Calculated properties

HSEsol gives a freestanding sheet of InGaSSe an ionization potential of 6.61 eV.
PBE0@PBE predicts that a freestanding sheet of AuHO2 (remark: doubtful) has an ionization potential of 8.01 eV.
PW91 gives a freestanding sheet of VSSe (remark: doubtful) an ionization potential of 5.41 eV.
HSE06@PBE gives a sheet of In3AlGa2Se6 (remark: doubtful) an ionization potential of 6.58 eV.
LDA gives a sheet of Nb2HfMoS4Se4 an ionization potential of 6.06 eV.
optB88-vdW gives a freestanding sheet of Al2SeS (on the lattice of Ga2SeS) an ionization potential of 6.23 eV.
MS2 gives a sheet of Sn4S5Se3 (remark: doubtful) an ionization potential of 6.31 eV.
LDA gives a sheet of MoSe2 (+2.25% biaxial strain in its plane) an ionization potential of 5.68 eV.